Computed values

At the r²SCAN+rVV10 level, Hf2SiAs3 (P-4m2) shows an elastic shear modulus of 64 GPa and a Young's modulus of 165 GPa. According to r²SCAN+rVV10, ZnInAsSe (Pmn2_1) has an elastic shear modulus of 28 GPa and a Young's modulus of 74 GPa. At the r²SCAN+D4 level, Y3AlC3 (yttrium aluminum carbide) (Pmma) shows an elastic shear modulus of 56 GPa and a Young's modulus of 138 GPa. According to PBEsol, Hf36SnSi17C18 (P-6m2) has an elastic shear modulus of 116 GPa and a Young's modulus of 285 GPa.